Computed values

HSE06 (relaxed in HSE06) gives a-In2O3 with interstitial H (remark: a learned potential made the glass; probably too shallow; leaves out levels buried in the valence band) a site-to-site standard deviation of the filled Kohn-Sham H level, q = -1 of 0.15 eV.

HISS predicts that a V_O complex with 2 N replacing 2 neighboring O, near the a-Al2O3/a-InGaZnO4 interface (a-InGaZnO4 side of interface 2, d = 0.7 Å) (remark: one site in one model; a lower structure may be missing; includes a wider rearrangement of the stack; an unsure charge correction; not checked against measurements) has a reaction energy for passivation with N2 and O2 molecules as sources and sinks of atoms (negative if exothermic), EF at mid-gap of amorphous InGaZnO4 of 5.69 eV.

r²SCAN+rVV10//rev-vdW-DF2 gives rock-salt TaC (remark: not checked against measurements) a harmonic formation enthalpy at 298 K of -0.743 eV atom⁻¹.

ωB97M(2)//PBE0-D3(BJ) gives the gas-phase reaction VI → V + I (remark: a ground state's spin is unsure) a bond dissociation enthalpy, ΔH_298 of 286.2 kJ mol⁻¹.

ωB97M-V/C-PCM//B3LYP-D4 gives the aqueous-phase peracetic acid oxidation of the Ge-Si bond in a Ge(GeH3)(SiH3)(OH)-SiH3 cluster representing SiGe (3 more waters included explicitly, 1 mol dm⁻³ etchant, oxidation proceeds stepwise) (remark: this method missed its lab check; in ωB97M-V/SMD it lies below a neighboring minimum, so is no barrier from that side) a G(TS2) − G(separated reactants) for H transfer at 25 °C of 66.4 kJ mol⁻¹.

DD-PBE0 gives hydrogen-occupied oxygen vacancy (one H) in a-In-Ga-Zn-O, metal atomic ratio In:Ga:Zn = 2:1:1 (site mean) (remark: a learned potential made the glass; not checked against measurements) a reaction energy of H2 gas with the vacancy to fill it, per H atom, charge 0 empty and +1 filled, Fermi level at the conduction band edge (CBM), negative if favorable of -0.11 eV and a reaction energy of H2 gas with the vacancy to fill it, per H atom, charge +2 empty and +1 filled, Fermi level at the conduction band edge (CBM), negative if favorable of -0.84 eV.

scalar-relativistic ωB97M-V gives an isolated pair of neutral As and In atoms (lowest electronic state found, relative to the separate atoms) (remark: not checked against measurements) an interaction energy at a separation of 0.7 Å of 779.5 eV, an interaction energy at a separation of 0.8 Å of 479.8 eV, an interaction energy at a separation of 0.9 Å of 293.3 eV, an interaction energy at a separation of 1 Å of 179.5 eV, an interaction energy at a separation of 1.1 Å of 111.5 eV and an interaction energy at a separation of 1.2 Å of 70.56 eV.

RPBE//rev-vdW-DF2 predicts that the reaction CH2CCHCCH2* + O* → CH2CCHCCH* + OH* on Mo(111) has an Ea relative to separately adsorbed reactants of 1.22 eV.

LAK on r²SCAN geometries gives a Ga atom (neighbours O at 1.85, 1.86 and 1.92 Å; nearest metal In at 3.16 Å; 1.8 Å from the defect) with the most spin in its sphere at an O vacancy (charge +1; the missing O was bonded to 2 In and 1 Ga; nearest metals Ga at 1.8 Å, In at 2.5 Å, In at 2.6 Å, Ga at 2.9 Å and In at 3.6 Å) in amorphous indium-gallium oxide (3:1 In:Ga) (remark: not checked against measurements; a learned potential made the glass; it may ionize in a larger cell; the isotropic part lacks core polarization; this form is never the stable one in HSE06) an a_iso for ⁶⁹Ga of 2332 MHz, a smallest-magnitude ⁶⁹Ga A-tensor principal value of 2257 MHz, a ⁶⁹Ga hyperfine principal value (intermediate in magnitude) of 2259 MHz and a largest-magnitude ⁶⁹Ga A-tensor principal component of 2480 MHz.

RPBE gives Rh(Ag) Σ11 (113)/[1-10] symmetric tilt grain boundary, fcc Rh host with Ag at the boundary (solute coverage of one atom per 0.84 nm²) (remark: only its sign in r2SCAN was checked against measurements) a change in ideal work of separation per segregant atom, Rice-Wang thermodynamic model, segregant at its most favourable site on either fracture surface (negative if embrittling) of -1.14 eV.

TASK on r²SCAN geometries predicts that InGaZnO4 (space group R3m) doped with 1.4×10²¹ cm⁻³ Ge on 11.1% of the Zn sites (crystalline, Ga and Zn in distinct layers, ordered neutral dopants, lattice constants fixed at pristine r2SCAN values, SOC neglected) (remark: the same calculation in HSE06 missed its lab check) has an electron optical mass parallel to c for the rigid-band host at equal carrier concentration of 1.08 m_e and a m*_opt ⊥ c (undoped host, rigid bands, same n) of 0.531 m_e.

B2GP-PLYP-D3(BJ)//ωB97X-D3(BJ) gives the gas-phase dissociative electron attachment e⁻ + SiHClBr2 → SiHClBr + Br⁻ (remark: not checked against measurements) a thermodynamic energy threshold E_thr at 0 K of 0.64 eV.